{"formula": "cubic HfIrZnAl", "sg": "F-43m, #216", "xc": "r²SCAN", "E_hull [meV per atom]": 76, "cohesive energy of the solid [eV atom⁻¹]": 5.35, "ρ [g/cm³]": 12.29, "heat of formation with spin-orbit effects included [eV atom⁻¹]": -0.710}